AM05 run on Ti6PtAu (Pm-3), neutral Va(Ti) defect, 32-atom simulation cell, with respect to the elemental phases (remark: doubtful: it includes the strain energy of another functional's geometry) finished: energy of formation = 2.76 eV
LAK run on RbCaSb(100) slab (P4/nmm), film thickness 16.0 Å finished: ionization energy = 3.56 eV
DFT-r2SCAN run on NbRu2Al (Fm-3m), Cr(Al) defect, sublattice concentration 1/8 finished: substitution energy = 2.63 eV
SOGGA11 run on TiIrSi (P31m), W(Ti) defect, sublattice concentration 1/9 finished: substitution energy = 2.28 eV
PBEsol+SOC run on wolframite-type gallium tantalate, Gd(Ta) defect, sublattice concentration 1/4 finished: total spin moment per cell = 4.958 Bohr magnetons, maximum local spin moment = 6.606 Bohr magnetons, largest single-atom μ_orb (magnitude) = 0.055 Bohr magnetons
optPBE-vdW run on V3W5 (P4/mmm), neutral Va(V) defect (site 1 of 2), supercell of 32 atoms, under vanadium-rich conditions (remark: doubtful: it includes the strain energy of another functional's geometry) finished: energy of formation = 3.81 eV
DFT-r2SCAN run on LaCoPdP2 (Cmme), Pt(Pd) defect, sublattice concentration 1/6 finished: electronic density of states near the Fermi level (within about 0.4 eV) = 0.422 states/eV per atom
DFT-HSE06 run on LiBa2RuO6(110) slab (Fm-3m), film thickness 8.5 Å finished: maximum local spin moment = 0.651 Bohr magnetons
DFT-HSE06 run on InGa3PSb3 (P1), Ge(Sb) defect (next to 3 Ga and 1 In), sublattice concentration 1/12 finished: calculated occupied-unoccupied gap = 0.000 eV
rigid-ion Morse (force field) run on Mg2ZrO4 (C2/m) finished: modulus of rigidity (Hill average) = 41.29 GPa, Hill-averaged Young's modulus = 96.89 GPa, Poisson's ratio ν_H in the Hill approximation = 0.173, longitudinal sound velocity v_l (polycrystalline) = 5.228 km s⁻¹, polycrystalline shear wave velocity = 3.286 km s⁻¹, Θ_D (elastic) = 462.3 K
DFT-PBEsol run on Rh12TiAl3 (Fmm2) finished: E_form = -0.47 eV atom⁻¹
rev-vdW-DF2 run on Zr5P2Se4 (C2/m) finished: electronic density of states near the Fermi level (within about 0.4 eV) = 0.348 states/eV per atom